Simulation summary

* Ga2Sc3AlN4P2 (Cm, #8): PET-OMAD-S (machine-learned potential) formation energy per atom -0.9 eV/atom
* Nb2V2C3 (C2/m): PET-OMat-S (machine-learned potential) formation energy per atom -0.6 eV/atom
* TaS2H (R3m), sheet, 1 layer: DFT (LDA) formation energy per atom -1.1 eV/atom
* InSiS3 (P-31m, #162): PET-OMAD-S+D3(BJ) (machine-learned potential) formation energy per atom -0.7 eV/atom
* Rb2PdF3Br (Amm2, #38): r2SCAN+rVV10 (remark: doubtful: it includes the strain energy of another functional's geometry) formation energy per atom -2.2 eV/atom
* Hf2Pt2S3Se5 (Cm, #8): PET-OMat-S+D3(BJ) (machine-learned potential) formation energy per atom -0.9 eV/atom
* Mg2Ge3O8 (P6_3mc, #186): SevenNet-l3i5 (machine-learned potential) formation energy per atom -2.0 eV/atom
* Hf2TaIr (P4/mmm, #123): DFT (LDA) (remark: doubtful: it includes the strain energy of another functional's geometry) formation energy per atom -0.5 eV/atom